formula, symmetry, case, theory, remark, result
NaAg₃TiTe₄, P4̄3m, -, N12-SX, -, calculated largest spacing between adjacent energy levels near the Fermi level 1.832 eV; calculated energy gap between occupied and unoccupied states 1.832 eV
Ca₃Cu₄Si₂, C2/m, "neutral Si interstitial, supercell of 27 atoms", vdW-DF3-opt2, -, electronic density of states near the Fermi level (within about 0.4 eV) 0.404 states/eV per atom
(100)-oriented SrCaHgAs₂ surface, Cmc2₁, 8.7-Å-thick slab, PBEsol, -, surface energy σ 0.92 J m⁻²
TaW₃MoN₅, P3m1, "neutral W-on-Mo antisite defect, 40-atom supercell, referenced to the pure elements", PBEsol, -, defect formation energy 0.53 eV
GaAl2Te3, C2/m, "Cd substituting for Al (next to 1 Al and 3 Te), 1 in 12", HSE06+D3(BJ), doubtful, total spin magnetic moment of the cell 1 μB
MgMn₂O₈, P3̄m1, "sheet, 1-layer slab", HSE06+D3, -, cleaving energy 0.20 J m⁻²
(110)-oriented HoOH surface, F4̄3m, 5.5-Å-thick slab, PBEsol, -, highest spin magnetic moment among all atomic sites 3.825 μB
(100)-oriented CaZn₂GaAl surface, Imm2, 12.2-Å-thick slab, mBEEF, doubtful, electronic density of states near the Fermi level (within about 0.2 eV) 0.400 states/eV per atom